Simulation summary

CoNi3Mn2 [P3m1, #156]
functional: MACE-MPA-0 (machine-learned potential)
remark: without LO-TO splitting
top optical phonon: 280 cm⁻¹

AgAcPH [P4/nmm, #129]
functional: GGA-PBEsol
elastic constant C33: 69.36 GPa
elastic constant C44: 61.71 GPa
Poisson's ratio (Hill average): 0.270
longitudinal speed of sound in a polycrystal: 3.985 km/s
transverse speed of sound in a polycrystal: 2.236 km/s
elastic Debye temperature: 282.2 K

BaAgZn2Ga [Imm2, #44], under 3 GPa
functional: PET-OMAD-S (machine-learned potential)
lowest optical phonon at the zone centre (negative if imaginary): 47.83 cm⁻¹

PtNiS4 [C2/m]
functional: optB88-vdW
density of states within about 0.2 eV of the Fermi level: 0.318 states/eV per atom
shear modulus (Hill average): 35.16 GPa
Young's modulus (Hill average): 87.58 GPa
Poisson's ratio (Hill average): 0.245